First-principles data

With one-shot HSE06 on r2SCAN+rVV10 orbitals and geometries, we obtain for an isolated slab with 6 metal-atom layers built from bulk ferroelectric Pca21 HfO₂ in the (010) orientation (polar axis: c, adsorbed H₂O: 4 per face, cell area: 26 Å²) (remark: the same calculation in r2SCAN+rVV10 missed its lab check) a specific surface energy (mean of both faces, relative to the crystal and free H2O at 0 K) of -0.66 J m-2 and an energy of adsorption on the initially bare film, per H₂O (negative when energetically favoured) of -1.067 eV.
Calculations on an O atom (bonded to 2 In and 1 Ga at 1.85 to 2.18 Å) in amorphous InGaZnO4 of low density (4.75 g/cm³) (defect-free, quenched sample 3) with HSE06 on r2SCAN geometries (remark: such values missed their lab check; a learned potential made the glass) yield a ¹⁷O quadrupolar coupling constant C_Q of 5.95 MHz.
Calculations on the gas-phase ion-pair dissociation e⁻ + PbBr₃ → PbBr₂⁺ + Br⁻ + e⁻ with CCSD(T)//ωB97X-D3(BJ) (remark: not checked against measurements) yield a 0 K thermochemical limit for the reaction of 6.87 eV.
With ωB97M-V//ωB97X-D3(BJ), we obtain for the gas-phase dissociation TiCl2(NH2)⁻ → TiCl(NH2) + Cl⁻ (remark: not checked against measurements) a dissociation energy at 0 K of 2.51 eV.
With r2SCAN+rVV10//rev-vdW-DF2, we obtain for SiOH* → OH* + Si* on Mo(111) (remark: the same calculation in rev-vdW-DF2 missed its lab check) an activation energy (Ea) relative to the adsorbed reactant state of 0.31 eV.
Calculations on a single interstitial Na atom in a-Y₂O₃ (Fermi level in the centre of the gap) with HSE06 on r2SCAN geometries (remark: not checked against measurements; a learned potential made the glass) yield an energetically favored charge state of 1 e.
With r2SCAN+rVV10, we obtain for polar orthorhombic (Pca21) ZrO2 with Lu on 18.8% of the cation sites and compensating vacancies on 4.69% of the O sites (stress-free, one quasi-random Zr26Lu6O61 cell, single domain, axis 1 the long one and 3 along the polarization as counted from fluorite) (remark: not checked against measurements; the polar phase is strongly distorted) a piezoelectric tensor component e31 of 0.47 C/m2, a piezoelectric tensor component e32 of -0.75 C/m2, a piezoelectric tensor component e15 of 0.20 C/m2 and a piezoelectric tensor component e24 of 0.56 C/m2.
With DFT-LDA, we obtain for an antiparallel bilayer of PtSe2 on HfSe2 midway between AbC AcB and AbC BaC stacking (site order bottom to top, uppercase = anion, coherently strained layers) (remark: not checked against measurements) a total energy relative to the AbC AcB stacking of 28.29 meV per unit cell, a vdW gap d_vdW (atomic plane to atomic plane) of 3.009 Å and an electrostatic potential jump from the vacuum below to the vacuum above of -56.3 mV.
Calculations on an Ag interstitial defect (Agᵢ) in alpha-quartz silica [#154] (overall spin moment 1 μB when the defect charge is +2, 0 μB when it is +1) with r²SCAN (remark: one charge would lose its carrier to a band; from an extrapolated curve; such values missed their lab check) yield a Franck–Condon relaxation energy in charge state +2 after a vertical transition from charge state +1 of 0.79 eV and a Huang–Rhys factor on the q = +2 potential energy surface, starting from the q = +1 structure of 21.
With RPBE at r2SCAN's lattice, we obtain for a defect pair of an O interstitial defect and an O interstitial defect (Oᵢ–Oᵢ) in 4H-silicon carbide (4H polytype, charge 0, Cs symmetry, local vibrational mode: the highest of 4) an ω_harm of 1133 1/cm.
Calculations on the reaction Si-Si + HCl → Si-Cl + H-Si of one molecule with one Si-Si bond in amorphous SiC:H with a hydrogen content of 42 at.% (simulation cell Si₄₀C₄₄H₆₀) (at one 2.39 Å bond picked as typical, with the attacked Si bonded to 1 H, 2 C and 1 Si, and the leaving Si to 2 C and 2 Si at angles of 95°, 115° and 130° to the bond, at the transition state) with r2SCAN+rVV10 (remark: the glass is a bond-switching model; the highest of 2 saddles) yield an imaginary-mode wavenumber with the rest of the host held rigid of 948 1/cm, a d(Si_attacked–Si_leaving) of 2.58 Å, a distance from the molecule-derived Cl to the attacked Si site of 2.91 Å, a Cl(molecule)–H(transferred) distance of 1.80 Å and a leaving Si–transferred H separation of 1.98 Å.
With r²SCAN, we obtain for cleavage along the (0001) plane of Al₃Ni₂ [#164] (D513 structure, cut between atomic planes 1.44 Å apart, with Al outermost on both sides) a rigid decohesion energy at an opening of 0.15 Å of 0.106 J m-2, a rigid decohesion energy at an opening of 0.3 Å of 0.359 J m-2, a rigid decohesion energy at an opening of 0.45 Å of 0.690 J m-2, a rigid decohesion energy at an opening of 0.6 Å of 1.055 J m-2, a rigid decohesion energy at an opening of 0.8 Å of 1.545 J m-2 and a rigid decohesion energy at an opening of 1.05 Å of 2.105 J m-2.
Calculations on W-site-doped 2H-WSe₂ (P63/mmc) with an atomic ratio Ta/(W + Ta) of 2% (3.2×10²⁰ cm⁻³) (bulk layered structure, periodically repeated neutral impurities, r2SCAN+rVV10 lattice of the pure host, spin-orbit coupling not included) with TASK on r2SCAN+rVV10 geometries (remark: the same calculation in HSE06 missed its lab check) yield a computed shift in band-gap energy when the undoped host is given as many holes, balanced by a uniform negative background charge of 0.002 eV.
Calculations on the reaction O-H* + GeH4 → O-GeH3* + H2 on amorphous Al₂O₃ surface with an OH density of 7.2 nm⁻² (1.11 nm² slab cell, gas phase at 10 Pa) with transition-state theory on HSE06-D3(BJ)//r2SCAN+rVV10 (remark: r2SCAN+rVV10 missed its lab check on sticking probabilities; a higher saddle may lie on the way; a lower path may exist; includes a surface proton's move; one patch of a glass that a learned potential made; other bonds change too; the slab has a lower form) yield an activation energy of the reaction from the adsorbed state, from the local Arrhenius slope at 250 °C of 1.61 eV and a log10(k/s⁻¹) from the adsorbed state at 250 °C of -4.7.
Calculations on the gas-phase dissociative ionization e⁻ + BMe2(OAc) → BMe(OAc) + CH3⁺ + 2 e⁻ with B2GP-PLYP-D3(BJ)//ωB97X-D3(BJ) (remark: not checked against measurements) yield a 0 K thermochemical limit for the reaction of 13.20 eV.
With ωB97M-V/SMD//B3LYP-D4, we obtain for the wet-etch reaction in which aqueous HF₂⁻ breaks the Ge-Ge bond of germanium modeled as a Ge(GeH₃)F₂-GeH₃ cluster (3 added explicit waters, c(etchant) = 1 mol/L, along the associative path) (remark: this method missed its lab check; the vibrations don't confirm a saddle; B3LYP-D4 and ωB97M-V disagree, so the saddle may be misplaced; ωB97M-V's barriers for Ge and SiGe are far above those from measured etch rates) a gas-phase electronic term ΔE‡_gas of the Gibbs energy of activation at 25 °C of 20.1 kJ/mol, a contribution of implicit solvation to the free energy of activation at 25 °C of 53.4 kJ/mol, a ΔZPVE term in ΔG‡ (25 °C) of 1.1 kJ/mol, a thermal contribution to the activation enthalpy (excluding zero-point energy) at 25 °C of 1.8 kJ/mol and an entropic component of the activation free energy (−TΔS, 25 °C) of 51.4 kJ/mol.
Calculations on a defect pair of a Zn-site vacancy and Zn-site Mg (V_Zn–Mg_Zn) in wurtzite zinc oxide (charge -1, spin 1/2, about Cs symmetry, nucleus: Zn with 4 O at 1.96 to 1.99 Å, 4.81 Å from the atom with the most spin, mean of 2 alike) with DD-PBE0 on HSE06 geometries (remark: the sign means little, as η is near 1) yield a zinc-67 nuclear quadrupole coupling constant (NQCC) of -3.45 MHz.
Calculations on the reaction Ru(acac)2(CO)2* → Ru(CH3C(O)CHC(CH2)O)(acac)(CO)2* + H* on Ru(0001) precovered with 1.3 acac per nm² (1.59 nm² cell, acac: acetylacetonate) with harmonic transition-state theory on r2SCAN+rVV10//rev-vdW-DF2 (remark: the same calculation in rev-vdW-DF2 missed its lab check on clean surfaces' barriers; the barrier may be too high, as the path starts above the reactants' lowest state; may be too fast, as any rise to the separated fragments isn't counted) yield a log10(kf/s⁻¹) at 200 °C of 9.6, a log10(kf/s⁻¹) at 300 °C of 10.3 and a log10(kf/s⁻¹) at 400 °C of 10.8.
With ωB97M-V//ωB97X-D3(BJ), we obtain for the gas-phase ion-pair formation e⁻ + La(SiH3)Cl2 → La(SiH3)Cl⁺ + Cl⁻ + e⁻ (remark: not checked against measurements) a 0 K thermochemical limit for the reaction of 7.51 eV.
Calculations on gaseous AlMe2(CH2tBu) (name: dimethyl(neopentyl)aluminium) with ωB97M-V//ωB97X-D3(BJ) (remark: not checked against measurements; the ion is at best metastable) yield an AEA of -0.13 eV and a VDE of the anion of 0.65 eV.
Calculations on a defect pair of an O-site vacancy and N-site C (V_O–C_N) in sinoite (disilicon dinitride oxide) (charge 0, spin 1/2, about C1 symmetry, nucleus: Si with 3 N at 1.74 to 1.76 Å, 3.9 Å from the atom with the most spin) with PBEsol on HSE06 geometries yield an atomic spin population (Voronoi partitioning) of 0.025 electrons.
Calculations on oxygen vacancy in amorphous Ga₂O₃ (electron chemical potential at the CBM, ½O₂ as the reservoir) with HISS (remark: a learned potential made the glass; not checked against measurements) yield a standard deviation of the formation energy over sites, charge state +2 of 0.74 eV and a standard deviation of the formation energy over sites, charge state 0 of 0.38 eV.
Calculations on the dissociation of gas-phase NOI on electron capture into neutral O and a loose fragment complex of overall formula NI⁻ with PBE0-D3(BJ)//ωB97X-D3(BJ) (remark: not checked against measurements) yield a 0 K thermochemical limit for the reaction of 4.09 eV.
With rev-vdW-DF2, we obtain for Cu_5 cluster on the clean AlN(101̄0) surface (non-reacted adsorption configuration) (remark: the same calculation in r2SCAN+rVV10 missed its lab check) an energy of the heaped or upright form less the flat-lying form of 0.25 eV.